{"compound": "Sr2Au3CuGa4", "space_group": "C222", "system": "neutral N interstitial, 30-atom cell, from the pure elements", "method": "DFT-PBEsol", "formation energy E_f [eV]": 0.5}
{"compound": "rhombohedral Al3Ni2CoRu2", "space_group": "R3m, #160", "system": "neutral ruthenium monovacancy (8-fold site), supercell size: 32 atoms, reference: pure elements", "method": "SevenNet-l3i5 (machine-learned potential)", "formation energy E_f [eV]": 0.6}